rev-vdW-DF2 gives an ordered monolayer of the carboxylic acid C12H24O2 (R-COOH → RCOO* + H*, R = undecyl, H* on a surface anion) on bare TiO2(110) in the rutile structure (3.49 molecules per nm², 2 per cell) (remark: this kind of calculation missed its lab check; sensitive to the slab's thickness; such changes were mostly too negative) a change in work function on coating (the step in the vacuum level, with no band bending) of -1.22 eV.